First-principles data

The reaction [C2H5S]* + Ru(tmm)(CO)3 → [C2H5S]Ru(tmm)(CO)2* + CO (Ru(tmm)(CO)3 = tricarbonyl(trimethylenemethane)ruthenium) at a full inhibitor layer of ethanethiol (bound by EtSH → C2H5S* + ½ H2; 6.1 per nm²), less one molecule per cell, on bare (111) face of copper (1.48 nm² slab cell, gas phase at 10 Pa) was studied in transition-state theory on rev-vdW-DF2//r2SCAN+rVV10 (remark: not checked against measurements; from a constrained structure, not a true saddle; with estimated vibrations), where its Ea(from adsorbed state, 250 °C) in the Arrhenius rate law equals 2.05 eV, its log10 of the surface reaction rate constant relative to the adsorbed state, k in s⁻¹, T = 250 °C equals -6.8, its common logarithm of the rate coefficient for the reverse process (per second) at 250 °C equals 7.3 and its log10 of the reaction probability per impingement at T = 250 °C equals -21.2.